Simulation summary

Within DFT-PBEsol, Ti4CrWGa4 (P4/m) is found to have a lattice constant a of 6.714 Å, a lattice constant c of 3.398 Å, a density of 7.656 g/cm³, a mean distance to the nearest neighbour of 2.529 Å and a mean distance from Ga to its 9 nearest neighbours of 2.612 Å.
cubic BiNaSrZn (F-43m, #216) was studied in DFT (r2SCAN), where its hole mass (harmonic mean over directions) equals 0.201 m_e.